Calculated properties

Calculations on tetragonal EuCo4P3 (space group P4/mmm, no. 123) (in the EuCu4P3 lattice) with SevenNet-0 (machine-learned potential) yield a K$_{0}$ of 30 GPa.
With MACE-MPA-0 (machine-learned potential), we obtain for Nb$_{4}$O$_{5}$ (space group I4/m, tetragonal) a K$_{0}$ of 194 GPa.
Calculations on B2 TiNi with r²SCAN yield a K$_{0}$ of 174 GPa. Measurements on TiNi (Pm-3m) find a bulk modulus of 140 GPa (B2).
With PET-OMAD-S (machine-learned potential), we obtain for ordered In$_{0.5}$Ga$_{0.5}$N (space group Pmc2$_{1}$, orthorhombic) a K$_{0}$ of 153 GPa.